Relaxed structures from a DFT study of the reaction N-Ti(NH2)(NMe2)2* + NH3 → N-Ti(NH2)2(NMe2)* + HNMe2 (co-reactant's ligand exchange; following N-H* + Ti(NMe2)4 → N-Ti(NMe2)3* + HNMe2 and then N-Ti(NMe2)3* + NH3 → N-Ti(NH2)(NMe2)2* + HNMe2; the grafted Ti is bonded to one NH of the surface) on β-Si3N4(0001) with 6.0 NH2 and 6.0 NH per nm²

They can include metastable forms, forms that only their symmetry keeps from distorting, and reference structures, such as a clean host or a free molecule. Many lattices were held, and may come from another functional. Learned potentials proposed many of the starting structures, and made any amorphous part.

A slab (4 C, 61 H, 73 N, 45 Si and 1 Ti atoms), relaxed in r2SCAN+rVV10 with the first 60 atoms held:
184
Lattice="13.1581 0 0 -6.5791 11.3953 0 0 0 27.5" pbc="T T F"
H 10.907 0.976 6
H 6.859 1.361 6
H 1.971 1.461 6
H 4.328 4.775 6
H 0.28 5.159 6
H 8.55 5.26 6
H -2.251 8.573 6
H 6.859 8.958 6
H 1.971 9.058 6
H 4.546 1.866 6.36
H -0.657 2.727 6.36
H 9.269 3.005 6.359
H -2.033 5.664 6.36
H 5.922 6.525 6.36
H 2.689 6.803 6.359
H 4.546 9.463 6.36
H -0.657 10.323 6.36
H -3.89 10.602 6.359
N 8.772 0 7.197
Si 10.487 0.212 7.197
Si 7.731 1.379 7.197
Si 1.52 2.207 7.197
N -0.203 2.392 7.197
N 4.609 2.426 7.197
N 8.752 2.779 7.197
N 2.193 3.798 7.197
Si 3.908 4.011 7.197
Si 1.152 5.177 7.197
Si 8.099 6.006 7.197
N -1.97 6.225 7.197
N 6.376 6.191 7.197
N 2.173 6.577 7.197
N -4.386 7.597 7.197
Si -2.672 7.809 7.197
Si 7.731 8.975 7.197
Si 1.52 9.804 7.197
N -0.203 9.989 7.197
N 4.609 10.023 7.197
N -4.406 10.375 7.197
N 4.386 0 8.649
N 10.985 1.02 8.649
N 1.97 1.372 8.649
N 6.783 1.406 8.649
Si 5.059 1.591 8.649
Si -1.152 2.42 8.649
Si 9.251 3.586 8.649
N -2.193 3.799 8.649
N 4.406 4.818 8.649
N 0.203 5.205 8.649
N 8.549 5.171 8.649
Si -1.52 5.389 8.649
Si 5.427 6.218 8.649
Si 2.672 7.384 8.649
N 4.386 7.597 8.649
N -2.173 8.617 8.649
N 1.97 8.969 8.649
N 6.782 9.003 8.649
Si 5.059 9.188 8.649
Si -1.152 10.017 8.649
Si -3.908 11.183 8.649
Si 10.493 0.2 10.101
Si 7.74 1.388 10.1
Si 1.505 2.208 10.101
N -0.219 2.391 10.095
N 4.618 2.414 10.094
N 8.761 2.792 10.094
N 2.193 3.799 10.132
Si 3.914 3.998 10.101
Si 1.159 5.189 10.1
Si 8.086 6.006 10.102
N -1.962 6.211 10.095
N 6.361 6.19 10.095
N 2.182 6.589 10.093
N -4.386 7.597 10.134
Si -2.664 7.797 10.101
Si 7.738 8.987 10.1
Si 1.505 9.802 10.105
N -0.219 9.988 10.092
N 4.618 10.009 10.095
N -4.4 10.389 10.093
N 2.194 11.392 10.129
Si -1.167 10.011 11.55
N 4.384 0.005 11.64
N 10.992 0.999 11.556
N 1.952 1.376 11.555
N 6.798 1.419 11.55
Si 5.081 1.589 11.555
Si -1.162 2.406 11.558
Si 9.245 3.598 11.558
N 4.414 4.799 11.555
N 0.216 5.219 11.555
N 8.53 5.174 11.558
Si -1.505 5.384 11.557
Si 5.416 6.206 11.554
Si 2.666 7.4 11.553
N 4.386 7.595 11.646
N -2.169 8.602 11.554
N 1.941 8.967 11.563
N 6.794 9.015 11.556
Si 5.073 9.182 11.555
Si -3.911 11.201 11.552
N -2.193 3.796 11.651
N -0.153 2.42 12.939
N 4.581 2.454 12.941
N 8.748 2.724 12.94
N 6.422 6.224 12.938
N -2.018 6.251 12.938
N 2.195 6.505 12.934
N -0.171 10.036 12.931
N 4.559 10.045 12.937
N -4.398 10.322 12.933
Si 10.471 0.224 13.018
Si 7.724 1.357 13.016
Si 1.541 2.205 13.019
Si 3.906 4.019 13.018
Si 1.149 5.151 13.012
Si 8.116 6.006 13.02
Si -2.683 7.825 13.015
Si 7.729 8.962 13.011
Si 1.519 9.805 13.034
N 2.201 3.793 13.181
N 8.771 7.596 13.186
N 2.191 11.388 13.167
H 4.18 1.819 13.632
H 9.504 2.671 13.626
H -0.494 3.095 13.624
H -2.437 5.618 13.622
H 2.98 6.409 13.584
H 6.073 6.89 13.627
H 4.186 9.415 13.644
H -3.638 10.271 13.612
H -0.501 10.736 13.599
H 1.805 7.918 14.268
N 10.913 1.127 14.421
N 6.743 1.252 14.426
N 2.11 1.374 14.425
N 4.336 4.935 14.42
N 0.148 5.089 14.418
N 8.674 5.174 14.428
N -2.235 8.736 14.415
N 6.732 8.945 14.436
H 11.898 1.331 14.533
H -0.51 5.848 14.539
N 1.934 8.922 14.45
H -1.255 8.981 14.492
H 6.147 9.769 14.529
H 1.8 0.421 14.559
H 8.372 4.217 14.557
H 5.316 5.133 14.57
H 6.111 1.999 14.669
H 7.217 0.842 15.222
H 10.525 0.739 15.272
H 2.054 1.909 15.282
H 3.877 4.646 15.274
H 0.669 4.921 15.27
H 8.601 5.708 15.284
H -2.607 8.38 15.286
H 7.287 8.816 15.275
H 4.885 8.883 15.938
H -0.315 7.952 16.323
Ti 2.277 9.229 16.295
N 4.148 9.235 16.54
H 8.545 1.556 16.893
H -0.004 6.344 16.978
H -0.461 10.127 16.985
N 1.51 10.875 16.993
H 6.22 0.489 17.05
C 0.145 7.42 17.162
H 9.91 0.487 17.287
N 1.551 7.743 17.27
C 8.838 0.64 17.434
C 0.12 10.956 17.399
H 4.481 9.411 17.487
H 2.152 5.825 17.915
H -0.414 7.673 18.078
C 2.229 6.884 18.213
H 3.287 7.144 18.273
H 8.674 0.84 18.507
H 0.011 10.931 18.497
H 2.537 9.82 19.145
H 1.79 6.96 19.224
N 3.445 9.764 19.604
H 3.397 8.979 20.246
H 3.539 10.6 20.17

A slab (4 C, 61 H, 73 N, 45 Si and 1 Ti atoms), relaxed in r2SCAN+rVV10 with the first 60 atoms held:
184
Lattice="13.1581 0 0 -6.5791 11.3953 0 0 0 27.5" pbc="T T F"
H 10.907 0.976 6
H 6.859 1.361 6
H 1.971 1.461 6
H 4.328 4.775 6
H 0.28 5.159 6
H 8.55 5.26 6
H -2.251 8.573 6
H 6.859 8.958 6
H 1.971 9.058 6
H 4.546 1.866 6.36
H -0.657 2.727 6.36
H 9.269 3.005 6.359
H -2.033 5.664 6.36
H 5.922 6.525 6.36
H 2.689 6.803 6.359
H 4.546 9.463 6.36
H -0.657 10.323 6.36
H -3.89 10.602 6.359
N 8.772 0 7.197
Si 10.487 0.212 7.197
Si 7.731 1.379 7.197
Si 1.52 2.207 7.197
N -0.203 2.392 7.197
N 4.609 2.426 7.197
N 8.752 2.779 7.197
N 2.193 3.798 7.197
Si 3.908 4.011 7.197
Si 1.152 5.177 7.197
Si 8.099 6.006 7.197
N -1.97 6.225 7.197
N 6.376 6.191 7.197
N 2.173 6.577 7.197
N -4.386 7.597 7.197
Si -2.672 7.809 7.197
Si 7.731 8.975 7.197
Si 1.52 9.804 7.197
N -0.203 9.989 7.197
N 4.609 10.023 7.197
N -4.406 10.375 7.197
N 4.386 0 8.649
N 10.985 1.02 8.649
N 1.97 1.372 8.649
N 6.783 1.406 8.649
Si 5.059 1.591 8.649
Si -1.152 2.42 8.649
Si 9.251 3.586 8.649
N -2.193 3.799 8.649
N 4.406 4.818 8.649
N 0.203 5.205 8.649
N 8.549 5.171 8.649
Si -1.52 5.389 8.649
Si 5.427 6.218 8.649
Si 2.672 7.384 8.649
N 4.386 7.597 8.649
N -2.173 8.617 8.649
N 1.97 8.969 8.649
N 6.782 9.003 8.649
Si 5.059 9.188 8.649
Si -1.152 10.017 8.649
Si -3.908 11.183 8.649
Si 10.492 0.199 10.101
Si 7.741 1.387 10.099
Si 1.505 2.209 10.101
N -0.219 2.391 10.094
N 4.618 2.414 10.094
N 8.761 2.791 10.093
N 2.193 3.799 10.132
Si 3.914 3.998 10.101
Si 1.16 5.19 10.1
Si 8.085 6.006 10.102
N -1.963 6.211 10.094
N 6.36 6.19 10.095
N 2.181 6.591 10.094
N -4.386 7.597 10.133
Si -2.665 7.797 10.1
Si 7.738 8.987 10.099
Si 1.506 9.801 10.112
N -0.219 9.987 10.093
N 4.617 10.008 10.095
N -4.399 10.389 10.093
N 2.194 11.392 10.128
N 6.798 1.421 11.549
Si -3.908 11.202 11.55
N 4.385 0.005 11.638
N 10.992 0.999 11.556
N 1.951 1.375 11.554
Si 5.082 1.589 11.555
Si -1.163 2.405 11.557
Si 9.246 3.597 11.556
N 10.965 3.796 11.647
N 4.413 4.798 11.556
N 0.215 5.218 11.553
N 8.529 5.172 11.556
Si -1.505 5.382 11.554
Si 5.414 6.205 11.554
Si 2.663 7.403 11.557
N 4.384 7.595 11.648
N -2.169 8.601 11.553
N 1.938 8.968 11.575
N 6.794 9.018 11.554
Si 5.072 9.181 11.554
Si -1.165 10.01 11.551
N -0.156 2.421 12.937
N 4.579 2.454 12.94
N 8.753 2.721 12.937
N -2.02 6.248 12.936
N 6.421 6.223 12.937
N 2.19 6.504 12.936
N -0.174 10.036 12.935
N 4.554 10.043 12.936
N -4.393 10.321 12.931
Si 10.467 0.223 13.016
Si 7.725 1.356 13.014
Si 1.538 2.204 13.017
Si 3.903 4.018 13.018
Si 1.148 5.15 13.01
Si 8.115 6.005 13.018
Si -2.682 7.822 13.011
Si 7.733 8.962 13.007
Si 1.516 9.801 13.058
N 2.198 3.791 13.178
N 8.771 7.595 13.183
N 2.19 11.386 13.163
H 4.191 1.82 13.639
H 9.507 2.667 13.624
H -0.495 3.097 13.623
H -2.441 5.615 13.617
H 2.962 6.428 13.601
H 6.072 6.888 13.626
H 4.151 9.415 13.628
H -3.634 10.273 13.612
H -0.514 10.725 13.608
H 1.752 7.932 14.306
N 10.912 1.119 14.427
N 6.751 1.261 14.425
N 2.095 1.373 14.428
N 4.336 4.929 14.425
N 0.142 5.085 14.415
N 8.673 5.171 14.425
N -2.229 8.727 14.416
N 6.734 8.946 14.427
H 11.898 1.322 14.533
H 8.379 4.211 14.544
H -0.516 5.846 14.524
H -1.24 8.935 14.495
N 1.903 8.93 14.493
H 6.156 9.773 14.535
H 1.786 0.418 14.552
H 5.319 5.117 14.57
H 6.128 2.012 14.679
H 7.223 0.828 15.211
H 10.536 0.698 15.27
H 1.989 1.909 15.281
H 3.884 4.624 15.277
H 0.671 4.944 15.267
H 8.594 5.696 15.286
H -2.606 8.357 15.28
H 7.272 8.782 15.271
H 4.724 8.798 15.538
N 4.166 9.116 16.323
Ti 2.245 9.146 16.378
H -0.636 10.119 16.419
H -0.523 7.978 16.55
H 6.023 0.41 16.907
H -0.236 6.264 16.861
N 1.306 10.792 16.875
N 1.455 7.515 17.073
H 4.768 9.211 17.131
C -0.125 10.81 17.095
H 8.207 1.471 17.154
C 0.035 7.282 17.181
H 1.972 5.479 17.3
H 9.622 0.443 17.42
C 8.536 0.496 17.549
H 3.286 6.633 17.58
C 2.214 6.472 17.718
H -0.397 10.539 18.134
H -0.332 7.396 18.218
H 8.323 0.514 18.636
H 2.002 6.405 18.804
N 2.882 9.323 18.817
H 3.338 8.48 19.148
H 3.41 10.117 19.163
H 1.968 9.358 19.255

A slab (4 C, 61 H, 73 N, 45 Si and 1 Ti atoms), relaxed in r2SCAN+rVV10 with the first 60 atoms held:
184
Lattice="13.1581 0 0 -6.5791 11.3953 0 0 0 27.5" pbc="T T F"
H 10.907 0.976 6
H 6.859 1.361 6
H 1.971 1.461 6
H 4.328 4.775 6
H 0.28 5.159 6
H 8.55 5.26 6
H -2.251 8.573 6
H 6.859 8.958 6
H 1.971 9.058 6
H 4.546 1.866 6.36
H -0.657 2.727 6.36
H 9.269 3.005 6.359
H -2.033 5.664 6.36
H 5.922 6.525 6.36
H 2.689 6.803 6.359
H 4.546 9.463 6.36
H -0.657 10.323 6.36
H -3.89 10.602 6.359
N 8.772 0 7.197
Si 10.487 0.212 7.197
Si 7.731 1.379 7.197
Si 1.52 2.207 7.197
N -0.203 2.392 7.197
N 4.609 2.426 7.197
N 8.752 2.779 7.197
N 2.193 3.798 7.197
Si 3.908 4.011 7.197
Si 1.152 5.177 7.197
Si 8.099 6.006 7.197
N -1.97 6.225 7.197
N 6.376 6.191 7.197
N 2.173 6.577 7.197
N -4.386 7.597 7.197
Si -2.672 7.809 7.197
Si 7.731 8.975 7.197
Si 1.52 9.804 7.197
N -0.203 9.989 7.197
N 4.609 10.023 7.197
N -4.406 10.375 7.197
N 4.386 0 8.649
N 10.985 1.02 8.649
N 1.97 1.372 8.649
N 6.783 1.406 8.649
Si 5.059 1.591 8.649
Si -1.152 2.42 8.649
Si 9.251 3.586 8.649
N -2.193 3.799 8.649
N 4.406 4.818 8.649
N 0.203 5.205 8.649
N 8.549 5.171 8.649
Si -1.52 5.389 8.649
Si 5.427 6.218 8.649
Si 2.672 7.384 8.649
N 4.386 7.597 8.649
N -2.173 8.617 8.649
N 1.97 8.969 8.649
N 6.782 9.003 8.649
Si 5.059 9.188 8.649
Si -1.152 10.017 8.649
Si -3.908 11.183 8.649
Si 10.492 0.198 10.1
Si 7.743 1.385 10.095
Si 1.506 2.209 10.1
N -0.218 2.39 10.092
N 4.613 2.414 10.089
N 8.765 2.789 10.091
N 2.191 3.801 10.132
Si 3.913 3.998 10.099
Si 1.16 5.194 10.099
Si 8.085 6.006 10.102
N -1.964 6.211 10.094
N 6.359 6.193 10.095
N 2.178 6.597 10.099
N -4.387 7.597 10.134
Si -2.665 7.797 10.101
Si 7.736 8.987 10.1
Si 1.507 9.797 10.125
N -0.218 9.982 10.095
N 4.615 10.006 10.095
N -4.4 10.387 10.091
N 2.195 11.389 10.128
N 1.956 1.372 11.549
N 6.796 1.422 11.535
Si 5.081 1.582 11.543
Si -3.906 11.198 11.547
N 10.992 0.997 11.553
Si -1.161 2.401 11.553
Si 9.248 3.596 11.554
N -2.19 3.795 11.646
N 4.411 4.801 11.553
N 0.215 5.225 11.551
N 8.528 5.171 11.556
Si -1.506 5.382 11.554
Si 5.411 6.21 11.553
Si 2.651 7.406 11.569
N -2.166 8.596 11.557
N 1.928 8.97 11.606
N 6.789 9.018 11.554
Si 5.066 9.182 11.557
Si -1.16 10.005 11.556
N -2.192 11.393 11.631
N 4.376 7.595 11.653
N -0.148 2.415 12.927
N 4.563 2.442 12.92
N 8.755 2.723 12.932
N -2.029 6.243 12.94
N 6.416 6.23 12.936
N 4.54 10.042 12.939
N -4.394 10.318 12.927
Si 10.457 0.23 13.016
Si 7.716 1.365 13.002
Si 1.544 2.199 13.012
Si 3.907 4.007 13.006
Si 1.145 5.139 13.006
Si 8.11 6.003 13.016
N 2.183 6.506 12.957
Si -2.685 7.822 13.015
Si 7.733 8.959 13.004
N -0.183 10.036 12.952
Si 1.509 9.807 13.107
N 8.759 0.002 13.163
N 2.203 3.789 13.18
N 8.768 7.591 13.181
H 4.184 1.807 13.622
H 9.511 2.651 13.617
H -0.477 3.11 13.6
H -2.493 5.609 13.595
H 2.99 6.396 13.574
H 6.076 6.909 13.618
H 4.111 9.4 13.605
H -3.636 10.267 13.609
H -0.523 10.748 13.604
N 10.92 1.133 14.415
N 6.707 1.29 14.382
N 2.104 1.369 14.425
N 4.371 4.897 14.419
N 0.101 5.012 14.372
N 8.667 5.164 14.422
H 1.832 8.017 14.442
N -2.245 8.731 14.419
N 6.729 8.945 14.419
H 1.794 0.414 14.548
H 11.905 1.367 14.466
H 8.384 4.198 14.524
H 5.36 5.105 14.499
H -0.634 5.697 14.471
H -1.269 8.992 14.497
H 6.159 9.781 14.492
H 6.1 2.064 14.603
N 1.906 9.023 14.604
H 7.191 0.889 15.183
H 10.63 0.654 15.263
H 2.001 1.902 15.279
H 4.02 4.485 15.275
H 0.541 4.782 15.251
H 8.566 5.677 15.288
H -2.617 8.374 15.29
H 7.254 8.798 15.273
H 2.351 6.327 15.512
H 4.639 9.636 15.592
H -0.073 7.367 15.695
N 4.078 9.893 16.393
Ti 2.201 9.625 16.509
C 2.415 6.436 16.591
H -0.493 10.146 16.562
N 1.262 11.29 16.733
H 5.799 0.469 16.754
H 3.449 6.68 16.843
C 0.117 7.268 16.763
H 7.805 1.986 17.02
N 1.536 7.517 17.038
H 9.408 1.23 17.115
H 2.142 5.477 17.056
H -0.19 6.266 17.092
C -0.126 11.041 17.08
H 4.659 10.029 17.209
H -0.477 8.008 17.305
C 8.353 1.091 17.358
H 1.627 7.646 18.042
H -0.261 10.896 18.164
H 8.253 1.052 18.459
N 2.255 9.549 18.526
H 2.778 8.904 19.114
H 2.151 10.406 19.058

A slab (4 C, 61 H, 73 N, 45 Si and 1 Ti atoms), relaxed in r2SCAN+rVV10 with the first 60 atoms held:
184
Lattice="13.1581 0 0 -6.5791 11.3953 0 0 0 27.5" pbc="T T F"
H 10.907 0.976 6
H 6.859 1.361 6
H 1.971 1.461 6
H 4.328 4.775 6
H 0.28 5.159 6
H 8.55 5.26 6
H -2.251 8.573 6
H 6.859 8.958 6
H 1.971 9.058 6
H 4.546 1.866 6.36
H -0.657 2.727 6.36
H 9.269 3.005 6.359
H -2.033 5.664 6.36
H 5.922 6.525 6.36
H 2.689 6.803 6.359
H 4.546 9.463 6.36
H -0.657 10.323 6.36
H -3.89 10.602 6.359
N 8.772 0 7.197
Si 10.487 0.212 7.197
Si 7.731 1.379 7.197
Si 1.52 2.207 7.197
N -0.203 2.392 7.197
N 4.609 2.426 7.197
N 8.752 2.779 7.197
N 2.193 3.798 7.197
Si 3.908 4.011 7.197
Si 1.152 5.177 7.197
Si 8.099 6.006 7.197
N -1.97 6.225 7.197
N 6.376 6.191 7.197
N 2.173 6.577 7.197
N -4.386 7.597 7.197
Si -2.672 7.809 7.197
Si 7.731 8.975 7.197
Si 1.52 9.804 7.197
N -0.203 9.989 7.197
N 4.609 10.023 7.197
N -4.406 10.375 7.197
N 4.386 0 8.649
N 10.985 1.02 8.649
N 1.97 1.372 8.649
N 6.783 1.406 8.649
Si 5.059 1.591 8.649
Si -1.152 2.42 8.649
Si 9.251 3.586 8.649
N -2.193 3.799 8.649
N 4.406 4.818 8.649
N 0.203 5.205 8.649
N 8.549 5.171 8.649
Si -1.52 5.389 8.649
Si 5.427 6.218 8.649
Si 2.672 7.384 8.649
N 4.386 7.597 8.649
N -2.173 8.617 8.649
N 1.97 8.969 8.649
N 6.782 9.003 8.649
Si 5.059 9.188 8.649
Si -1.152 10.017 8.649
Si -3.908 11.183 8.649
Si 10.494 0.2 10.103
Si 7.739 1.386 10.101
Si 1.505 2.207 10.103
N -0.221 2.392 10.096
N 4.618 2.413 10.094
N 8.761 2.789 10.092
N 2.192 3.798 10.134
Si 3.914 3.997 10.101
Si 1.16 5.19 10.1
Si 8.086 6.01 10.098
N -1.962 6.211 10.093
N 6.361 6.189 10.094
N 2.182 6.592 10.096
N -4.385 7.599 10.127
Si -2.665 7.798 10.1
Si 7.738 8.988 10.102
Si 1.507 9.802 10.107
N -0.218 9.99 10.091
N 4.618 10.009 10.095
N -4.401 10.391 10.094
N 2.195 11.393 10.133
Si 9.244 3.604 11.546
N 8.536 5.178 11.549
Si -1.165 10.01 11.549
N 4.382 0.002 11.64
N 10.993 0.999 11.559
N 1.946 1.374 11.559
N 6.798 1.419 11.554
Si 5.079 1.585 11.555
Si -1.165 2.406 11.558
N 4.413 4.798 11.555
N 0.216 5.221 11.556
Si -1.505 5.387 11.554
Si 5.417 6.204 11.555
Si 2.668 7.405 11.557
N 4.388 7.595 11.649
N -2.166 8.602 11.55
N 1.946 8.973 11.565
N 6.795 9.014 11.556
Si 5.076 9.183 11.556
Si -3.914 11.197 11.558
N 10.963 3.798 11.652
N -0.156 2.44 12.942
N 4.57 2.446 12.939
N 8.73 2.738 12.928
N 6.422 6.21 12.938
N -2.024 6.251 12.934
N 2.196 6.509 12.938
N -0.162 10.042 12.925
N 4.566 10.051 12.935
N -4.406 10.32 12.94
Si 10.473 0.223 13.026
Si 7.718 1.36 13.024
Si 1.54 2.205 13.023
Si 3.905 4.015 13.015
Si 1.154 5.155 13.011
Si 8.117 6.009 13.01
Si -2.685 7.832 13.014
Si 7.722 8.959 13.02
Si 1.528 9.805 13.044
N 8.772 0.003 13.185
N 2.199 3.795 13.188
N 8.771 7.595 13.166
H 4.162 1.812 13.626
H -0.466 3.166 13.592
H -2.461 5.615 13.601
H 2.975 6.425 13.595
H 6.093 6.902 13.615
H -3.648 10.264 13.624
H -0.51 10.714 13.609
H 9.438 2.801 13.652
H 4.215 9.426 13.659
H 1.771 7.951 14.33
N 6.759 1.289 14.445
N 2.1 1.373 14.429
N 4.357 4.918 14.42
N 0.131 5.11 14.411
N 8.671 5.184 14.437
N -2.237 8.733 14.411
N 6.727 8.864 14.43
N 10.982 0.999 14.477
H 11.865 1.492 14.475
H 5.342 5.124 14.526
H -0.519 5.885 14.478
H -1.254 8.97 14.464
N 1.949 8.95 14.466
H 1.789 0.418 14.555
H 8.253 4.28 14.62
H 6.059 9.601 14.613
H 6.086 2.004 14.67
H 10.301 1.415 15.094
H 7.171 0.83 15.248
H 2.012 1.904 15.286
H 3.957 4.564 15.28
H 0.633 4.975 15.28
H 8.624 5.776 15.259
H -2.554 8.305 15.278
H 7.233 8.616 15.271
H 4.429 10.843 15.912
H 3.591 7.127 16.026
H -2.328 5.684 16.053
Ti 2.294 9.438 16.302
H -0.461 9.313 16.435
H -0.988 11 16.387
H 2.399 5.93 16.542
N 4.035 10.154 16.558
N -2.224 6.448 16.717
H -1.249 6.734 16.673
C 2.985 6.802 16.881
C -0.369 10.278 16.944
N 1.024 10.678 17.023
H 4.73 9.852 17.229
H 7.222 1.328 17.426
N 2.129 7.869 17.352
H -2.361 6.051 17.641
H 3.678 6.457 17.666
C 7.796 0.472 17.821
H 8.853 0.742 17.84
H -0.81 10.164 17.948
H 0.692 6.632 18.28
C 1.333 7.505 18.494
H 0.692 8.338 18.792
H 7.459 0.318 18.859
H 1.962 7.232 19.355

A slab (4 C, 61 H, 73 N, 45 Si and 1 Ti atoms), relaxed in r2SCAN+rVV10 with the first 60 atoms held:
184
Lattice="13.1581 0 0 -6.5791 11.3953 0 0 0 27.5" pbc="T T F"
H 10.907 0.976 6
H 6.859 1.361 6
H 1.971 1.461 6
H 4.328 4.775 6
H 0.28 5.159 6
H 8.55 5.26 6
H -2.251 8.573 6
H 6.859 8.958 6
H 1.971 9.058 6
H 4.546 1.866 6.36
H -0.657 2.727 6.36
H 9.269 3.005 6.359
H -2.033 5.664 6.36
H 5.922 6.525 6.36
H 2.689 6.803 6.359
H 4.546 9.463 6.36
H -0.657 10.323 6.36
H -3.89 10.602 6.359
N 8.772 0 7.197
Si 10.487 0.212 7.197
Si 7.731 1.379 7.197
Si 1.52 2.207 7.197
N -0.203 2.392 7.197
N 4.609 2.426 7.197
N 8.752 2.779 7.197
N 2.193 3.798 7.197
Si 3.908 4.011 7.197
Si 1.152 5.177 7.197
Si 8.099 6.006 7.197
N -1.97 6.225 7.197
N 6.376 6.191 7.197
N 2.173 6.577 7.197
N -4.386 7.597 7.197
Si -2.672 7.809 7.197
Si 7.731 8.975 7.197
Si 1.52 9.804 7.197
N -0.203 9.989 7.197
N 4.609 10.023 7.197
N -4.406 10.375 7.197
N 4.386 0 8.649
N 10.985 1.02 8.649
N 1.97 1.372 8.649
N 6.783 1.406 8.649
Si 5.059 1.591 8.649
Si -1.152 2.42 8.649
Si 9.251 3.586 8.649
N -2.193 3.799 8.649
N 4.406 4.818 8.649
N 0.203 5.205 8.649
N 8.549 5.171 8.649
Si -1.52 5.389 8.649
Si 5.427 6.218 8.649
Si 2.672 7.384 8.649
N 4.386 7.597 8.649
N -2.173 8.617 8.649
N 1.97 8.969 8.649
N 6.782 9.003 8.649
Si 5.059 9.188 8.649
Si -1.152 10.017 8.649
Si -3.908 11.183 8.649
Si 10.494 0.199 10.102
Si 7.74 1.386 10.1
Si 1.505 2.211 10.098
N -0.22 2.391 10.094
N 4.619 2.413 10.095
N 8.76 2.791 10.093
N 2.194 3.8 10.127
Si 3.915 3.998 10.1
Si 1.161 5.191 10.101
Si 8.086 6.01 10.099
N -1.96 6.212 10.094
N 6.361 6.191 10.093
N 2.182 6.593 10.096
N -4.384 7.598 10.127
Si -2.663 7.798 10.103
Si 7.737 8.984 10.101
Si 1.505 9.801 10.109
N -0.221 9.989 10.094
N 4.618 10.008 10.096
N -4.401 10.388 10.093
N 2.195 11.392 10.132
Si 9.245 3.608 11.548
Si -3.915 11.202 11.546
N 4.381 0.002 11.647
N 10.991 1 11.555
N 1.954 1.38 11.551
N 6.799 1.413 11.554
Si 5.081 1.585 11.555
Si -1.165 2.407 11.555
N -2.194 3.798 11.649
N 4.414 4.799 11.554
N 0.22 5.215 11.554
N 8.536 5.181 11.551
Si -1.5 5.385 11.553
Si 5.418 6.205 11.555
Si 2.665 7.403 11.561
N -2.17 8.599 11.559
N 1.943 8.972 11.57
N 6.796 9.009 11.555
Si 5.076 9.183 11.558
Si -1.167 10.006 11.554
N 4.387 7.596 11.653
N -0.156 2.432 12.937
N 4.578 2.45 12.94
N 8.729 2.737 12.926
N 6.425 6.207 12.936
N -2.008 6.255 12.929
N 2.185 6.51 12.941
N -0.167 10.044 12.937
N 4.573 10.057 12.937
N -4.431 10.332 12.926
Si 10.473 0.227 13.024
Si 7.723 1.36 13.021
Si 1.539 2.208 13.012
Si 3.906 4.018 13.014
Si 1.147 5.152 13.019
Si 8.121 6.007 13.018
Si -2.682 7.817 13.027
Si 7.717 8.956 13.022
Si 1.526 9.801 13.051
N 8.773 -0.001 13.186
N 2.203 3.791 13.175
N -4.386 7.599 13.176
H 4.187 1.816 13.636
H -0.452 3.174 13.579
H -2.373 5.625 13.642
H 2.959 6.436 13.604
H 6.084 6.884 13.62
H -0.485 10.76 13.593
H 9.425 2.82 13.659
H 4.235 9.433 13.667
H -3.748 10.436 13.668
N 6.757 1.28 14.443
N 2.078 1.37 14.435
N 4.347 4.922 14.422
N 0.142 5.05 14.411
N 8.674 5.181 14.432
H 1.731 7.958 14.364
N 6.743 8.873 14.438
N 10.979 1.018 14.468
H 11.849 1.533 14.451
N -2.165 8.559 14.496
H -1.274 9.043 14.45
N 1.937 8.954 14.483
H 1.627 0.481 14.616
H 5.331 5.116 14.552
H -0.524 5.783 14.602
H 6.114 2.022 14.673
H 8.266 4.284 14.654
H 6.052 9.575 14.659
H 10.294 1.427 15.086
H -2.832 9.069 15.056
H 7.207 0.859 15.248
H 2.029 1.955 15.261
H 3.918 4.589 15.277
H 0.604 4.79 15.273
H 8.769 5.761 15.255
H 7.189 8.505 15.266
H 4.511 10.869 15.845
H 3.406 6.996 15.99
H -1.398 7.261 16.158
Ti 2.377 9.48 16.291
H -0.422 9.574 16.478
N 4.146 10.142 16.468
H -0.835 11.291 16.643
H 2.309 5.943 16.901
N -0.847 6.795 16.883
H 0.069 7.24 16.859
C 2.974 6.82 16.983
N 1.196 10.797 17.038
H 4.841 9.858 17.148
C -0.219 10.478 17.061
H 7.537 1.461 17.473
N 2.257 7.987 17.457
H 3.802 6.552 17.659
C 8.087 0.572 17.829
H 9.156 0.783 17.785
H -1.262 7.055 17.772
H -0.572 10.293 18.09
C 1.765 7.849 18.807
H 7.806 0.431 18.886
H 1.107 6.971 18.912
H 1.202 8.739 19.096
H 2.593 7.719 19.522
